* CoCu2 in Fm-3m: WC net spin moment 0.53 μ_B/atom
* HfZr3O8 in P2: PBE static k value 27.5
* MgCl2, sheet: PBEsol valence band maximum below the vacuum level 8.21 eV
* GeSi3O8 in C2/m, -0.75% biaxial strain in the (100) plane: HSE06@PBE theoretical direct band gap 6.078 eV